Calculated properties

Calculations on a surface Cu atom (bonded to 8 Cu, and to O of the adsorbate; 0.1 Å above the adsorbate-free surface's top heavy atom) beside intact adsorbed N2O on bare Cu(100) (coverage 0.99 per nm²) with PBEsol ΔSCF on r²SCAN+rVV10 geometries (remark: at best metastable, as a reacted form is lower) yield a Cu 2p3/2 BE (vs. EF, one-point calibration to experiment) of 932.33 eV and a Cu 2p3/2 binding energy shift relative to the substrate peak of -0.48 eV.